Computed values

Task: estimate the LDA result for monoclinic Ga2 Po3 Te1 Zn1 (space group Cm) (remark: doubtful: it includes the strain energy of another functional's geometry).
Answer: energy of formation -0.1 eV per atom

Task: estimate the OFR2 result for triclinic As1 Bi3 Sb1 Se2 (space group P$\bar{1}$) (remark: doubtful: it includes the strain energy of another functional's geometry).
Answer: energy of formation -0.1 eV per atom

Task: estimate the LAK result for hexagonal Ir1 La3 Ni2 Zn3 (space group P$\bar{6}$) (remark: doubtful: it includes the strain energy of another functional's geometry).
Answer: energy of formation -0.4 eV per atom

Task: estimate the HSE result for a 2D sheet of monoclinic Mn1 Se4 Sn1 (space group C2/m) (1 layer) (remark: doubtful: it includes the strain energy of another functional's geometry).
Answer: energy of formation -0.4 eV per atom

Q: What does PET-OMat-S (machine-learned potential) give for trigonal Ir1 Ru1 (space group P$\bar{3}$m1)?
A: The energy of formation is 0.0 eV per atom.

Task: estimate the r²SCAN result for hexagonal Cu2 Ge1 Pd6 (space group P$\bar{6}$2m).
Answer: energy of formation -0.2 eV per atom

Task: estimate the N12 result for monoclinic ordered Sr$_{3}$As$_{0.5}$P$_{1.5}$ (space group Cm) (remark: doubtful: it includes the strain energy of another functional's geometry).
Answer: energy of formation -0.8 eV per atom

Q: What does HSE06+D3(BJ) give for a 2D sheet of rhombohedral Cl6 Cu2 Mo1 (space group R$\bar{3}$) (1 layer) (remark: doubtful: it includes the strain energy of another functional's geometry)?
A: The energy of formation is -0.7 eV per atom.